r2SCAN+rVV10 with HSE06 band edges run on KLaTe2(0001) on top of Sr3V2O8(0001) finished: hole barrier from the film into the substrate = 2.00 eV, electron barrier from the substrate into the film = -1.27 eV
r2SCAN+rVV10 run on TiO2(110) (brookite structure)/Pt(001) interface (remark: this method failed a lab check: a work of adhesion's change between two substrates) finished: reversible work per unit area to separate the interface into two free surfaces = 1.07 J/m2, W_adh (upper limit 2 × metal surface energy) = 1.07 J/m2, Young–Dupré contact angle = 125 deg
r²SCAN run on a-SiO2 with a TaW metal gate (remark: a learned potential made the glass) finished: gate electrode EWF = 4.027 eV, work function of the metal surface exposed by separating the interface = 4.091 eV
a dielectric-dependent hybrid + SOC run on Ba0.5Sr0.5TiO3/NaNb0.75Sb0.25O3 on PbGeO3(001) finished: hole barrier from the first layer into the second layer = 0.723 eV, calculated energy gap of the first layer = 3.304 eV, calculated energy gap of the second layer = 3.966 eV